Simulation summary

LAK on r2SCAN geometries gives a Zn atom (bonded to 4 O at 1.93 to 2.06 Å) in amorphous 3:2:1 indium-gallium-zinc oxide (quenched, defect-free, sample ID 8) (remark: such values missed their lab check; a learned potential made the glass) a quadrupole coupling C_Q of ⁶⁷Zn of -20.2 MHz. r2SCAN on r2SCAN+rVV10 geometries gives an F atom (bonded to Zn of the surface) of intact adsorbed ClF3 on hydroxylated wurtzite ZnO(0001) (5.6 bridging OH/nm²) (coverage 0.92 × 10¹⁴ cm⁻²) (remark: the slab has an unscreened polarization field; partly dissociated, with a bond stretched by over 18%; at best metastable, as a reacted form is lower; a bond of the surface opens) a Bader charge of F (ground state) of -0.66 e, a Bader charge of F (with the core hole, counting its charge) of -0.02 e and an adsorbate's gain of Bader electrons with the core hole (which overstates the charge transfer) of 0.22. DD-PBE0 on HSE06 geometries gives the yttrium–lanthanum complex (Y_{Zr}–La_{Zr}) in ordered Hf0.5Zr0.5O2 [Pc, No. 7] (polar orthorhombic phase, alternating Hf/Zr (001) layers, charge state -1, S = 1/2, approximately C1 symmetry) (remark: this charge is never the stable one) a net spin on all the Hf atoms of -0.01 electrons, a net spin on all the La atoms of 0.04 electrons, a net spin on all the O atoms of 0.98 electrons, a net spin on all the Y atoms of -0.01 electrons and a net spin on all the Zr atoms of -0.01 electrons. r2SCAN ΔSCF gives an In atom (with a share of the trapped electrons; neighbours O at 2.07, 2.24, 2.24 and 2.61 Å; nearest metal Zn at 2.80 Å; 2.66 Å from the defect) at interstitial H (charge -1; as a hydroxyl; nearest metals Zn at 2.5 Å, In at 2.7 Å, Zn at 2.7 Å, Zn at 2.8 Å and In at 3.1 Å) in amorphous 2:1:3 indium-gallium-zinc oxide (remark: not checked against measurements; a learned potential made the glass; metals trap two of the electrons, and in HSE06 such forms are almost never as stable as charge +1; includes a lasting rearrangement of the glass; without the cell's charged background, about 0.2 eV higher per unit of positive charge) a core-level In 3d binding-energy shift (relative to its element's mean in the defect-free film) of -0.05 eV. harmonic transition-state theory on optB88-vdW//rev-vdW-DF2 gives the reaction TaH(NH3)Cp2* → Ta(NH3)Cp2* + H* on N-terminated ε-TaN(10-11) (remark: the same calculation in rev-vdW-DF2 missed its lab check on barriers; an adsorbate's ring lies on the surface, and has nearly left its metal; the barrier may be far too high, as the path may not begin at the reactant's lowest pose) a log10 of the forward rate constant in s⁻¹ (200 °C) of 6.2, a log10 of the forward rate constant in s⁻¹ (300 °C) of 7.3 and a log10 of the forward rate constant in s⁻¹ (400 °C) of 8.0. r2SCAN+rVV10 predicts that the reaction O-H* + Si2Cl6 → O-Si(SiCl3)Cl2* + HCl (first ligand exchange; SiCl3 = trichlorosilyl) on hydroxylated MgO(111), with 13.1 bridging OH per nm² (cell area 0.91 nm²) has a change in the cell's outward dipole (after the step, with any gaseous product gone, from the surface before the step) of -0.80 e Å. DFT (r2SCAN) gives AlSb (F-43m) with Ge on 3.12% of the Sb sites (5.4×10²⁰ cm⁻³) (periodic array of neutral dopants, at the undoped r2SCAN+rVV10 lattice) (remark: not checked against measurements) a mean linear lattice strain if the cell were freed of -0.220 %, a linear lattice strain per dopant density of -4.11 Å³ and a theoretical change in the band gap from the dopants' lattice strain alone of -0.009 eV. LAK with a full core hole on r2SCAN geometries predicts that an O atom (of a hydroxyl; neighbours Zn at 2.05 Å (which has 4 O), Ga at 2.08 Å (5 O), Zn at 2.15 Å (4 O); H at 0.978 Å; 0.98 Å from the defect) at interstitial H (charge +1; as a hydroxyl; nearest metals Zn at 2.4 Å, Ga at 2.4 Å, Zn at 2.4 Å, Ga at 2.6 Å and Zn at 3.0 Å) in amorphous ternary oxide containing gallium and zinc in a mole ratio of 1 to 1 (remark: such values missed their lab check; a learned potential made the glass) has a shift of the onset of the O K-edge absorption (relative to the same atom without the defect) of 1.74 eV and a shift of the centroid of the O K-edge absorption (relative to the same atom without the defect) of 0.52 eV. r2SCAN ΔSCF on r2SCAN+rVV10 geometries gives an N atom (bonded to 2 C and Hf; one of 2 alike) of intact adsorbed Hf(NMe2)4 on bare (111) surface of cubic bixbyite In2O3 (coverage 0.56 × 10¹⁴ cm⁻²) (remark: not checked against measurements) a core-level N 1s binding-energy shift (relative to N bonded to 2 C and Hf in gaseous Hf(NMe2)4) of -0.04 eV, an initial-state part of the N 1s shift (relative to N bonded to 2 C and Hf in gaseous Hf(NMe2)4) of 0.93 eV and a final-state (screening) part of the N 1s shift (relative to N bonded to 2 C and Hf in gaseous Hf(NMe2)4) of -0.97 eV. r2SCAN+rVV10 predicts that Hf0.5Zr0.5O2:La,H (antipolar Pbca, La = 6.25% of cations, H = 3.12% of anions) (zero external stress, random alloy modelled by one Hf15Zr15La2O62H2 SQS) has a volume per cation site of 33.86 Å³. ωB97M-V/SMD//B3LYP-D4 predicts that the second transition state in the aqueous cleavage of the Ge-Ge bond of GeH3-GeH3 (a cluster model of germanium) by water (helped by NH3) (3 further explicit waters, etchant at 1 mol/L, direct path with no adduct; at this point: H transfer) has an intrinsic atomic orbital charge on the central Ge of 0.79 e and an intrinsic atomic orbital charge on the leaving Ge of -0.05 e. hybrid DFT (HSE06) predicts that the fluorine–lithium complex (F_{i}–Li_{Zn}) in InGaZnO4 [P2/m, No. 10] (ordered cations, spin moment of 2 μB in the 0 charge state and 1 μB in the -1 charge state) (remark: the same atoms are lower as another defect; such values missed their lab check) has an effective phonon energy (charge 0, along the 0/-1 configuration coordinate) of 25 meV, a relaxation energy (charge -1, from the geometry of charge 0) of 1.38 eV, a Huang Rhys factor (charge -1, from the geometry of charge 0) of 42 and an effective phonon energy (charge -1, along the 0/-1 configuration coordinate) of 30 meV. DD-r2SCAN gives the tungsten–aluminum complex (W_{Hf}–Al_{Hf}) in monoclinic HfO2 [P2_1/c, No. 14] (lowest-energy configuration for each charge state) (remark: not checked against measurements) a relaxation volume (charge -1, Fermi level at the valence band top) of -5.9 Å³ and a relaxation volume (charge -1, Fermi level at the conduction band bottom) of -7.1 Å³. a mean-field microkinetic model on RPBE//rev-vdW-DF2 (worse than guessing on published processes) predicts that thermal ALD of Ru on Ru(10-11) from Ru(acac)2(CO)2, then N2H4 (doses: 10 Pa for 2 s then 100 Pa for 10 s, with 5 s purges, acac: acetylacetonate) (remark: this model missed its lab check; the precursor already loosens a ligand as it lands; the model has no sink for the precursor's carbon, so any that stays limits growth; no growth of Ru; that may be false, as this functional puts deposition too far uphill) has a net Ru growth per cycle (100 °C) of 0.00 atoms/nm², a net Ru growth per cycle (200 °C) of 0.00 atoms/nm², a net Ru growth per cycle (300 °C) of 0.00 atoms/nm² and a net Ru growth per cycle (400 °C) of 0.00 atoms/nm². RPBE predicts that the NiAl(110)-supported In_4 cluster (bare support) (unreacted adsorbed state) (remark: the same calculation in r2SCAN+rVV10 missed its lab check) has an energy of the heaped or upright form less the flat-lying form of 0.35 eV. RPBE on r2SCAN geometries gives one impact of a neutral 25 eV Ar atom on α-quartz SiO2(0001) with 9.7 geminal silanols per nm² and an OH-for-Cl exchange density of 9.7 nm⁻² (incident along the surface normal, aim point 0.1 Å from the topmost Si, trajectory 1.31 Å from Cl (1.5 Å above the top) and 0.10 Å from a top Si, T = 0 K, at peak force on the projectile) (remark: not checked against measurements; one trajectory, not a mean) a potential energy (relative to the slab at rest and the projectile far away) of 7.88 eV. PBE0-D3(BJ)//ωB97X-D3(BJ) gives the homogeneous gas-phase protolytic reaction between MoH2(O)Cl2 and H2 producing MoH3(O)Cl and HCl (remark: the same calculation in ωB97M-V missed its lab check on transition metals' reaction enthalpies) a reaction enthalpy at 298 K of 77.1 kJ/mol. DFT (r2SCAN) predicts that O interstitial defect in the vicinity of the orthorhombic Hf0.5Zr0.5O2(100)/a-Al2O3 interface (within amorphous Al2O3, 4.4 Å off interface 1, attached to 3 Al in charge state q = 0, to 3 Al in charge state q = -2) (remark: one site in one model; a metastable level in HSE06; not converged with the cell's size; a charge may be bound only by the small cell; its depth differs with its charge; the same calculation in HSE06 missed its lab check) has a transition level above valence band of orthorhombic Hf0.5Zr0.5O2 (-1/-2) of 1.54 eV. r2SCAN ΔSCF on r2SCAN+rVV10 geometries predicts that a surface Ga atom (bonded to 4 N, and to Al of the adsorbate; 1.1 Å below the adsorbate-free surface's top heavy atom) beside reacted AlEt3 (split into C2H5Al (on Ga and N) and 2 × C2H5 (on Ga)) on clean GaN(10-10) (coverage 1.01 × 10¹⁴ cm⁻²) (remark: its lab check passed, but had no case like this; other products may be lower) has a core-level Ga 2p3/2 binding-energy shift (relative to the substrate's own line) of 0.21 eV, an initial-state part of the Ga 2p3/2 shift (relative to the substrate's own line) of 0.25 eV and a final-state (screening) part of the Ga 2p3/2 shift (relative to the substrate's own line) of -0.04 eV. harmonic transition-state theory on RPBE//rev-vdW-DF2 gives MoF5* → MoF4* + F* on Cl-precovered, Si-terminated tetragonal MoSi2(112) (6.5 Cl/nm²) (supercell area of 1.24 nm²) (remark: the surface itself rearranges; the layer rearranges into a higher form than its reference, and a lower one may exist; may include a further rebuilding of the surface; may be too fast, as any rise to the separated fragments isn't counted) a log10 of the forward rate constant in s⁻¹ (200 °C) of -3.3, a log10 of the forward rate constant in s⁻¹ (300 °C) of -0.8, a log10 of the forward rate constant in s⁻¹ (400 °C) of 0.9 and a log10 of the reaction probability per collision from the gas (300 °C, if the layer doesn't block it) of -18.3. rev-vdW-DF2 predicts that the reaction Ni(dmap)2* → Ni(CH3N(CH3)CH2C(CH3)O)(dmap)* + H* on Ni(111) (dmap: 1-dimethylamino-2-propoxide) (remark: this method puts whole depositions too far uphill) has a reaction energy (each species adsorbed separately) of -0.42 eV. r2SCAN+rVV10 gives wurtzite-structure GaN containing 4.17 at.% lithium and 4.17 at.% tantalum relative to total cations (stress-free, one Ga44Li2Ta2N48 SQS, homogeneous ferroelectric reversal along the path through the layered-hexagonal nonpolar reference) (remark: not checked against measurements) a switching barrier of 384.8 meV per formula unit, an energy of the reversed state relative to the start, with the dopants left in place of 2.8 meV per formula unit and a spontaneous polarization (half the charge switched along c) of 132.2 μC/cm². DFT (r2SCAN) predicts that an O atom (neighbours Ga at 1.89 Å (which has 4 O), Ga at 1.94 Å (4 O), Ga at 2.00 Å (6 O), Zn at 2.26 Å (5 O)) in amorphous 1:4:1 indium-gallium-zinc oxide (quenched, defect-free, sample ID 8) (remark: not checked against measurements; a learned potential made the glass) has an initial-state O 1s binding-energy shift (relative to its element's mean in the defect-free film) of 0.24 eV. r2SCAN on r2SCAN+rVV10 geometries predicts that a C atom (bonded to O and Co) of intact adsorbed Co(CO)3(NO) on pristine molybdenum (110) substrate (coverage 0.89 × 10¹⁴ cm⁻²) has a Bader charge of C (ground state) of 0.99 e, a Bader charge of C (with the core hole, counting its charge) of 0.35 e and an adsorbate's gain of Bader electrons with the core hole (which overstates the charge transfer) of 0.92.